Calculations on Mn substituting for Mg (site 1 of 2) in Mg3Sc4Se8 in C2/m (1 in 6) with HSE06 hybrid DFT yield a DOS near EF (about ±0.4 eV) of 0.245 states/eV per atom, a spin polarisation in the vicinity of the Fermi level of -0.81 %, a M_tot per cell of 4.814 μB and a maximum local spin moment of 4.510 μB.